First-principles data

LAK on r2SCAN geometries gives the 99 O atoms in amorphous 2:1:1 indium-gallium-zinc oxide (defect-free quenched configuration #3) (remark: such values missed their lab check; a learned potential made the glass) an average absolute nuclear quadrupole coupling constant C_Q of ¹⁷O across all sites of 3.34 MHz, a mean absolute value of C_Q (e²qQ/h) for ¹⁷O at the 45 sites bound to 3 metal centres of 4.29 MHz and a mean absolute value of C_Q (e²qQ/h) for ¹⁷O at the 54 sites bound to 4 metal centres of 2.55 MHz.
r2SCAN molecular dynamics gives a struck Si lattice atom in Si [No. 227] (PKA bonded to 4 Si, 144-atom supercell, T = 0 K, recoil about 3° off [111] and 3° from the direction to a bonded neighbor, impact parameter 0.1 Å with the Si atom 2.4 Å ahead, single trajectory at a PKA energy of 13.1 eV) a distance of the primary knock-on atom (PKA) from its initial position at 36.44 fs of 0.55 Å, a distance of the primary knock-on atom (PKA) from its initial position at 55.87 fs of 0.13 Å and a distance of the primary knock-on atom (PKA) from its initial position at 84.31 fs of 0.14 Å.
ωB97M-V//ωB97X-D3(BJ) predicts that gaseous Ru(acac)(CO) (name: (acetylacetonato)(carbonyl)ruthenium) (remark: a ground state's spin is unsure; spin-contaminated) has an E(anion//anion) − E(anion//neutral) of -0.19 eV.
rev-vdW-DF2 gives the reaction Al(dmap)(CH3)2* → Al(CH3)2* + dmap* on Al/Ni-terminated NiAl(110) (dmap: 1-dimethylamino-2-propoxide) (remark: this method missed its lab check; DFT didn't follow the whole path) an activation energy from the adsorbed reactant of 1.29 eV and a transition-state level on the energy profile, with the gas-phase reactant as zero of -0.14 eV.
HSE06 predicts that wurtzite GaN with Ca on 25% of the cation sites and Hf on 25% of the cation sites (stress-free, one quasi-random Ga24Ca12Hf12N48 cell, single domain) (remark: the same calculation in r2SCAN+rVV10 missed its lab check) has a piezoelectric charge coefficient (d33) of 22.9 pm/V, a piezoelectric charge coefficient (d31) of -8.7 pm/V, a piezoelectric charge coefficient (d15) of -3.4 pm/V and a thin-film piezoelectric coefficient d33,f along c, substrate-clamped of 11.38 pm/V.
HSE06 gives wurtzite AlN with Ca on 4.17% of the cation sites and V on 2.08% of the cation sites (stress-free, one quasi-random Al45Ca2VN48 cell, single domain) (remark: the same calculation in r2SCAN+rVV10 missed its lab check) a piezoelectric charge coefficient (d33) of 6.2 pm/V, a piezoelectric charge coefficient (d31) of -2.5 pm/V, a piezoelectric charge coefficient (d15) of -2.8 pm/V and a thin-film piezoelectric coefficient d33,f along c, substrate-clamped of 4.52 pm/V.
r2SCAN + harmonic transition-state theory predicts that a vacant O site near the interface of the HfO2/SiO2 stack on the (001) face of Si (0.8 Å into the amorphous SiO2 from interface 3, the second interface of SiO2 with HfO2, total charge +1, reaction: H in the O vacancy → the vacancy + H on a nearby anion) (remark: one path at one site in one model; the products have a lower arrangement; only H's modes are counted; no tunnelling; not checked against measurements) has a kH/kD for the reverse reaction at 125 °C of 4.3 and a kH/kD for the reverse reaction at 400 °C of 2.5.
CCSD(T)//ωB97X-D3(BJ) predicts that the gas-phase dissociation NiHI → NiH + I (remark: not checked against measurements) has a bond dissociation energy (BDE) at 0 K of 2.14 eV.
r2SCAN gives Si_i diffusion in alpha-Al2O3 (path: the lowest for long-range travel, charge +4) (remark: depends on the cell's size; not checked against measurements) a migration barrier of 2.81 eV.
HSE06 predicts that interstitial Si in alpha-quartz SiO2 [P3221] (charge +1, spin 1/2, about C1 symmetry, nucleus: Si with 2 O at 1.61 to 1.85 Å and 1 Si at 2.30 Å, part of the defect and with the most spin) (remark: the state is in doubt; the isotropic part lacks core polarization) has an isotropic hyperfine constant a(²⁹Si) of -669 MHz and a ²⁹Si anisotropic hyperfine parameter b (with A∥ = a + 2b) of -74.5 MHz.
LDA gives the tetragonal polymorph of Hf0.5Zr0.5O2 (P42/nmc) with 12.5% of its cation sites taken by Gd and 12.5% by Nb (fully relaxed, single Hf12Zr12Gd4Nb4O64 SQS) (remark: the same calculation in r2SCAN+rVV10 missed its lab check) a ΔE relative to the polar Pca2_1 phase of -18.6 meV per formula unit.
rev-vdW-DF2//r2SCAN+rVV10 gives the etch step (*N)2SiF2 + HCl(g) → (*N)SiClF2 + *NH (HCl breaking the Si-N back bond; once the site has reacted with 1 HF) on amorphous Si3N4 with NH2 and NH surface densities of 4.3 and 4.3 nm⁻² (Si site with initial bond lengths Si-F 1.59, 1.61 Å and Si-N 1.73, 1.75 Å, breaking the 1.73 Å bond, 1.16 nm² cell) (remark: not checked against measurements; its edge-sharing tetrahedra may be unusually reactive; one patch of a glass that a learned potential made; one site of one small amorphous model; the surface is metastable, as it has a lower form) an E(product) − E(separated reactants) of 0.74 eV.